Lu3NbO7 in Pnma was studied in MACE-MPA-0+D3(BJ) (machine-learned potential), where its bulk modulus equals 148 GPa.
Within MACE-MPA-0 (machine-learned potential), ZnSiPSb in Cc is found to have a bulk modulus of 68 GPa.
Within PET-MAD-S 1.6 (machine-learned potential), monoclinic Cs1 Ge1 H1 in P21/m, #11 is found to have a bulk modulus of 13 GPa.
Within DFT-PBEsol, Na2HCl in P4/mmm is found to have a bulk modulus of 25 GPa.
TaHf2Cr4Mo in Pmmm (on the lattice of TaNb2Cr4Mo) was studied in MACE-MPA-0 (machine-learned potential), where its bulk modulus equals 204 GPa.
rhombohedral Cu1 Ni2 Sn3 in R-3c, #167 was studied in SevenNet-l3i5 (machine-learned potential), where its bulk modulus equals 98 GPa.
Within SevenNet-l3i5 (machine-learned potential), trigonal Hf1 O6 Ta1 Y1 in P-31c, #163 is found to have a bulk modulus of 147 GPa.
tetragonal ordered BaSrSi0.5Ge0.5 in P-4m2, #115 was studied in DFT-PBEsol, where its bulk modulus equals 25 GPa.
rhombohedral Bi1 C1 Zr6 in R-3, #148 was studied in DFT-HSE06, where its bulk modulus equals 113 GPa.
monoclinic Ga1 In2 Sb3 in C2/m, #12 (atomic ordering with C2/m symmetry) was studied in PET-MAD-S 1.6 (machine-learned potential), where its bulk modulus equals 52 GPa.
Within DFT-PBEsol, rhombohedral B1 O3 Rh1 in R-3c, #167 is found to have a bulk modulus of 234 GPa.
orthorhombic P2 Te1 Zr2 in Immm, #71 was studied in PET-OMat-S (machine-learned potential), where its bulk modulus equals 58 GPa.
Within DFT-PBEsol, WAsS5 in C2/c is found to have a bulk modulus of 33 GPa.
In5AlP5Bi in P3m1 was studied in GFN1-xTB (tight binding), where its bulk modulus equals 60 GPa.
Within SevenNet-l3i5 (machine-learned potential), orthorhombic ordered NbSe0.5S0.5 in Fmm2, #42 is found to have a bulk modulus of 142 GPa.
Within DFT-PBEsol, tetragonal Fe1 Ga3 Rh2 in P4/mmm, #123 is found to have a bulk modulus of 211 GPa.
Within PET-OMAD-S (machine-learned potential), Ta2Nb4As3N3 in Cm is found to have a bulk modulus of 228 GPa.
Within MACE-MPA-0 (machine-learned potential), orthorhombic Au1 Sr2 Zn3 in Imm2, #44 is found to have a bulk modulus of 35 GPa.
cubic Al1 Sc3 in Pm-3m, #221 was studied in HSEsol, where its bulk modulus equals 68 GPa.
Within DFT-r2SCAN, tetragonal Co3 Pt1 Si4 Zr2 in P-4m2, #115 is found to have a bulk modulus of 200 GPa.
Within DFT-PBEsol, cubic Al1 Fe1 Mn1 W1 in F-43m, #216 is found to have a bulk modulus of 266 GPa.
Within DFT-HSE06, orthorhombic ordered Mg0.5Zn0.5LaSn in Immm, #71 is found to have a bulk modulus of 56 GPa.
Rh4Zn3Sb in I4/mmm was studied in PET-MAD-S 1.6 (machine-learned potential), where its bulk modulus equals 169 GPa.
Within MACE-MPA-0 (machine-learned potential), tetragonal Be1 Ca3 N2 O1 in P4/mmm, #123 is found to have a bulk modulus of 95 GPa.